## Mo(N(CH3)2)4 adsorbed on Mo(321) precovered with 5.4 Al per nm², 1.67 nm² cell
rev-vdW-DF2 results
longest Mo-N bond length in the adsorbate: 2.38 angstrom
longest C-N bond length in the adsorbate: 1.48 angstrom
Mo–C bond length in the adsorbate: 2.66 angstrom
C–H bond length in the adsorbate: 1.14 angstrom